DFT results

[DFT (LDA)] MgSnCdZnO4 (space group Pmmm, No. 47): density of states within about 0.4 eV of the Fermi level = 0.122 states/eV per atom
[DFT-PBE] Ta2WS6, free-standing 2D crystal: density of states within about 0.4 eV of the Fermi level = 0.498 states/eV per atom
[PBE+D3(BJ)] 2H-TaS2, N(S), 1 in 16 (remark: doubtful): density of states within about 0.4 eV of the Fermi level = 0.613 states/eV per atom
[DFT (LDA)] SrSnP (space group P4/nmm, No. 129), Sb(Sn), 25% Sb (remark: doubtful): density of states within about 0.4 eV of the Fermi level = 0.287 states/eV per atom
[DFT-PBEsol] Sr2RuSnO6 (space group I4/m, No. 87), Pb(Sn), 1 in 4: density of states within about 0.4 eV of the Fermi level = 0.333 states/eV per atom, spin polarisation near the Fermi level = -69.72 %, net spin moment of the cell = 8.027 μB, largest spin moment on one atom = 1.051 μB
[DFT-PBE] Ba2CuO2Te (space group P4/mmm), neutral Ba vacancy, 24-atom cell: density of states within about 0.4 eV of the Fermi level = 0.463 states/eV per atom
[DFT-PBE] Cd6S5Se (space group P-3m1, No. 164) (remark: doubtful): density of states within about 0.4 eV of the Fermi level = 0.079 states/eV per atom
[PBE+D3(BJ)] InBP2 (space group R3m, No. 160): density of states within about 0.4 eV of the Fermi level = 0.080 states/eV per atom
[optB88-vdW] PdTeSe (space group P3m1), P substituting for Se (site 1 of 3), 1 in 12: density of states within about 0.4 eV of the Fermi level = 0.462 states/eV per atom
[DFT-PBEsol] TaWMoRu (space group F-43m), Au substituting for Ru, 1 in 8: density of states within about 0.4 eV of the Fermi level = 0.758 states/eV per atom
[DFT-r2SCAN] NbTi3Si4 (space group Pmmm, No. 47): density of states within about 0.4 eV of the Fermi level = 0.573 states/eV per atom
[DFT-PBEsol] hexagonal ReB2, Al(B), 1 in 16: density of states within about 0.4 eV of the Fermi level = 0.227 states/eV per atom